Computed values

r2SCAN+rVV10 predicts that the reaction Si-Si + H2 → Si-H + H-Si of one molecule with one Si-Si bond in amorphous hydrogenated silicon-rich nitride (SiN:H) with 13 atomic percent hydrogen (simulation cell Si$_{52}$N$_{56}$H$_{16}$) (at one 2.26 Å bond picked for a low transition state, with the attacked Si bonded to 3 N and 1 Si, and the leaving Si to 3 N and 1 Si at angles of 96°, 109° and 122° to the bond, in the product) (remark: the glass is a bond-switching model) has a distance between the attacked and leaving Si atoms of 3.27 angstrom, a Si(attacked)–H(attacking, from the molecule) distance of 1.48 angstrom, a H(attacking)–H(transferred) distance of 3.36 angstrom and an interatomic distance between the departing Si and the migrating H of 1.41 angstrom.